formula & case & method & remark & result \\
\hline
sphalerite-structure Al$_{0.75}$Sc$_{0.25}$N:(Zn,Si) with 2.08 at.% Zn and 2.08 at.% Si relative to all cations & σ = 0, single SQS configuration, Al$_{34}$Sc$_{12}$SiZnN$_{48}$ & r2SCAN+rVV10 & - & effective coordination number of Al 4.0; average bond length l$_{av}$ of Al 1.905 angstrom; effective coordination number of Sc 4.0; average bond length l$_{av}$ of Sc 2.064 angstrom; effective coordination number of Zn 4.0; average bond length l$_{av}$ of Zn 2.033 angstrom \\
AlN (wurtzite), Zn content 16.7% and Si content 16.7% of cation sites & (0001) film, ε$_{xx}$ = ε$_{yy}$ = -2%, single SQS cell (Al$_{32}$Zn$_{8}$Si$_{8}$N$_{48}$) & r2SCAN+rVV10 & - & effective coordination number of Al 3.9; average bond length l$_{av}$ of Al 1.863 angstrom; effective coordination number of Zn 3.9; average bond length l$_{av}$ of Zn 1.986 angstrom; effective coordination number of Si 3.9; average bond length l$_{av}$ of Si 1.754 angstrom \\
non-polar orthorhombic (Pbcn) HfO2 with Al on 6.25% of the cation sites and compensating vacancies on 1.56% of the O sites & clamped to the polar phase's (001) plane at -3% biaxial strain, in its own lowest orientation, one quasi-random Hf30Al2O63 cell & r2SCAN+rVV10 & - & effective coordination number of Al 5.3; average bond length l$_{av}$ of Al 1.892 angstrom; effective coordination number of Hf 5.7; average bond length l$_{av}$ of Hf 2.065 angstrom; effective coordination number of O 2.9; average bond length l$_{av}$ of O 2.052 angstrom \\
Al$_{0.75}$Sc$_{0.25}$N (wurtzite), Zn content 8.33% and Ti content 8.33% of cation sites & σ = 0, single SQS configuration, Al$_{28}$Sc$_{12}$Ti$_{4}$Zn$_{4}$N$_{48}$ & r2SCAN+rVV10 & - & effective coordination number of Al 3.9; average bond length l$_{av}$ of Al 1.899 angstrom; effective coordination number of Ti 4.0; average bond length l$_{av}$ of Ti 1.924 angstrom; effective coordination number of Sc 4.0; average bond length l$_{av}$ of Sc 2.079 angstrom \\
wurtzite AlN with Zn on 8.33% of the cation sites and Zr on 8.33% of the cation sites & (0001) film at +1% biaxial strain, one quasi-random Al40Zn4Zr4N48 cell & r2SCAN+rVV10 & - & effective coordination number of Al 4.0; average bond length l$_{av}$ of Al 1.903 angstrom; effective coordination number of Zn 3.9; average bond length l$_{av}$ of Zn 2.048 angstrom; effective coordination number of Zr 4.0; average bond length l$_{av}$ of Zr 2.065 angstrom \\
AlN (wurtzite), Li content 2.08% and Hf content 4.17% of cation sites & σ = 0, single SQS configuration, Al$_{45}$Hf$_{2}$LiN$_{48}$ & r2SCAN+rVV10 & - & effective coordination number of Al 4.0; average bond length l$_{av}$ of Al 1.891 angstrom; effective coordination number of Hf 4.0; average bond length l$_{av}$ of Hf 2.028 angstrom; effective coordination number of Li 4.0; average bond length l$_{av}$ of Li 2.031 angstrom \\
Gd-substituted Al$_{0.67}$Sc$_{0.33}$N in the zinc blende structure, with a Gd cation site fraction of 2.08% & σ = 0, single SQS configuration, Al$_{31}$Sc$_{16}$GdN$_{48}$ & r2SCAN+rVV10 & - & effective coordination number of Al 4.0; average bond length l$_{av}$ of Al 1.913 angstrom; effective coordination number of Sc 4.0; average bond length l$_{av}$ of Sc 2.075 angstrom; effective coordination number of Gd 4.0; average bond length l$_{av}$ of Gd 2.218 angstrom \\
AlN (wurtzite), Mg content 25% and Ta content 12.5% of cation sites & (0001) film, ε$_{xx}$ = ε$_{yy}$ = -3%, single SQS cell (Al$_{30}$Mg$_{12}$Ta$_{6}$N$_{48}$) & r2SCAN+rVV10 & - & effective coordination number of Al 3.9; average bond length l$_{av}$ of Al 1.874 angstrom; effective coordination number of Ta 3.9; average bond length l$_{av}$ of Ta 1.933 angstrom; effective coordination number of Mg 3.9; average bond length l$_{av}$ of Mg 2.015 angstrom \\
Zn+Hf co-substituted rocksalt AlN (cation-site fractions: 4.17% Zn, 4.17% Hf) & σ = 0, single SQS configuration, Al$_{44}$Zn$_{2}$Hf$_{2}$N$_{48}$ & r2SCAN+rVV10 & - & effective coordination number of Al 5.9; average bond length l$_{av}$ of Al 2.027 angstrom; effective coordination number of Hf 6.0; average bond length l$_{av}$ of Hf 2.123 angstrom; effective coordination number of Zn 5.9; average bond length l$_{av}$ of Zn 2.135 angstrom \\
HfO$_{2}$ in the tetragonal P42/nmc phase with 6.25% aluminum and 6.25% niobium substitution on the cation sublattice & film constrained in plane to the (001) net of the polar phase, biaxially strained by -2%, own lowest-energy orientation, alloy modeled by one Hf$_{28}$Al$_{2}$Nb$_{2}$O$_{64}$ SQS & r2SCAN+rVV10 & the tetragonal cell is distorted, and is tetragonal only on average & effective coordination number of Al 4.0; average bond length l$_{av}$ of Al 1.806 angstrom; effective coordination number of Hf 6.3; average bond length l$_{av}$ of Hf 2.108 angstrom; effective coordination number of Nb 5.7; average bond length l$_{av}$ of Nb 1.997 angstrom \\
non-polar orthorhombic (Pbcn) HfO2 with Al on 6.25% of the cation sites, compensating vacancies on 1.56% of the O sites and uncompensated vacancies on 1.56% of the O sites & σ = 0, single SQS configuration, Hf$_{30}$Al$_{2}$O$_{62}$ & r2SCAN+rVV10 & - & effective coordination number of Al 5.4; average bond length l$_{av}$ of Al 1.907 angstrom; effective coordination number of Hf 5.7; average bond length l$_{av}$ of Hf 2.076 angstrom; effective coordination number of O 2.9; average bond length l$_{av}$ of O 2.063 angstrom \\
wurtzite AlN with Mg on 8.33% of the cation sites and Ti on 8.33% of the cation sites & (0001) film at -3% biaxial strain, one quasi-random Al40Mg4Ti4N48 cell & r2SCAN+rVV10 & - & effective coordination number of Al 4.0; average bond length l$_{av}$ of Al 1.864 angstrom; effective coordination number of Mg 4.0; average bond length l$_{av}$ of Mg 2.006 angstrom; effective coordination number of Ti 4.0; average bond length l$_{av}$ of Ti 1.900 angstrom \\